Simulation summary

[r2SCAN+rVV10] GaAl2Te3 [C2/m]: formation energy = -0.44 eV per atom
[r2SCAN+rVV10] La4CuO7 [C2/m]: formation energy = -3.27 eV per atom
[hybrid DFT (HSE06)] Ba3Ga3SbSi2O14 [P321]: formation energy = -2.55 eV per atom
[DFT (r2SCAN)] CrZr31N32 [Pm-3m]: formation energy = -1.89 eV per atom
[hybrid DFT (HSE06)] ScInS2 [R-3m]: formation energy = -1.45 eV per atom
[r2SCAN+rVV10] BaBiSb [P21/m]: formation energy = -0.86 eV per atom
[DFT (r2SCAN)] BaPd3Cu2 [P6/mmm]: formation energy = -0.38 eV per atom
[DFT-PBEsol] YMnSi [P4/nmm]: formation energy = -0.59 eV per atom
[DFT (r2SCAN)] AgGeSiP3 [Cm]: formation energy = -0.08 eV per atom
[r2SCAN+rVV10] magnesium boron nitride [P63/mmc]: formation energy = -1.06 eV per atom
[DFT (r2SCAN)] Li2MgSiO4 [Pc]: formation energy = -2.82 eV per atom
[DFT (r2SCAN)] anatase (titanium dioxide): formation energy = -3.33 eV per atom; vs experimental value: formation enthalpy -939.7 kJ/mol (anatase, 298 K)
[DFT (r2SCAN)] BiBO3 [P21/c]: formation energy = -1.98 eV per atom
[DFT (r2SCAN)] Er2NiCu [Amm2]: formation energy = -0.38 eV per atom
[DFT (r2SCAN)] La8MnIr24Ga15 [Cmm2]: formation energy = -0.74 eV per atom
[DFT (r2SCAN)] Pd2CdSi [Cmcm]: formation energy = -0.51 eV per atom
[DFT (r2SCAN)] Ti4Ga3Ge5 [I-4m2]: formation energy = -0.43 eV per atom
[r2SCAN+rVV10] CuSbTe [C2/m]: formation energy = 0.03 eV per atom
[DFT (r2SCAN)] Ag2CdSiS4 [I-42m]: formation energy = -0.56 eV per atom
[DFT (r2SCAN)] W15IrC16 [Fmm2]: formation energy = -0.11 eV per atom
[hybrid DFT (HSE06)] ZrNbN3 [Pnma]: formation energy = -1.25 eV per atom
[DFT (r2SCAN)] PrAgSn [P63mc]: formation energy = -0.69 eV per atom
[DFT (r2SCAN)] cubic barium calcium tungstate: formation energy = -3.08 eV per atom
[SCAN] ordered Mg0.25Hg0.75Te [P-43m]: formation energy = -0.35 eV per atom